Within hybrid DFT (HSE06), BaBiNO5 (#8) is found to have a calculated minimum direct energy gap of 3.52 eV, a calculated SOC-corrected band gap of 3.36 eV and a calculated lowest direct energy gap with spin–orbit effects of 3.51 eV.
Nb2Pd6Rh (#12) was studied in DFT (r2SCAN), where its shortest Nb–Pd distance equals 2.67 Å, its shortest Nb–Rh distance equals 2.68 Å and its minimum Pd–Pd interatomic distance equals 2.68 Å.